Calculated properties

| Formula | System | Method | Remark | Result |
|---|---|---|---|---|
| bare a-Al$_{2}$O$_{3}$ surface | Cl atom (bonded to Al of the surface) of reacted HCl (split into Cl (on Al) and H (on O)), coverage 0.90 × 10¹⁴ cm⁻² | HSE06 ΔSCF on r2SCAN+rVV10 geometries | not checked against measurements; one small patch, and a learned potential made the glass; other products may be lower | ΔBE(Cl 2p3/2) vs. Cl bonded to H in HCl(g) -3.01 eV |
| adsorbate-free Ru (0001) facet | Cl atom (in Cl3Si; bonded to Si, and to Ru of the surface; one of 2 alike) of reacted SiCl4 (split into Cl3Si (on Ru) and Cl (on Ru)), coverage 0.99 × 10¹⁴ cm⁻² | RPBE ΔSCF on r2SCAN+rVV10 geometries | not checked against measurements; other products may be lower | BE(Cl 2p3/2) + Φ(adsorbate-free surface) − BE(Cl 2p3/2, Cl bonded to Si in SiCl$_{4}$ gas) -2.58 eV |
| (101) surface of α-cristobalite SiO$_{2}$ with a single-silanol density of 4.9 nm⁻² | Cl atom (in Cl3Si; bonded to Si; one of 3 alike) of the adsorbed product of the step O-SiMe3* + SiCl4 → O-SiCl3* + SiMe3Cl (earlier: SiMe3(NMe2) binds at O-H and loses NMe2 as HNMe2), coverage 0.61 × 10¹⁴ cm⁻² | PBEsol ΔSCF on r2SCAN+rVV10 geometries | not checked against measurements; the product may have lower forms | ΔBE(Cl 2p3/2) vs. Cl bonded to Si in SiCl$_{4}$(g) -0.52 eV |
| amorphous Si$_{3}$N$_{4}$ slab terminated by NH$_{2}$ (4.3 nm⁻²) and NH (4.3 nm⁻²) | Cl atom (bonded to Si; Cl-Si 2.04 Å; one of 4 alike) of intact adsorbed Si2Cl6, coverage 0.86 × 10¹⁴ cm⁻² | HSE06 ΔSCF on r2SCAN+rVV10 geometries | not checked against measurements; one small patch, and a learned potential made the glass; the surface is metastable, as it has a lower form | ΔBE(Cl 2p3/2) vs. Cl bonded to Si in Si$_{2}$Cl$_{6}$(g) -2.64 eV |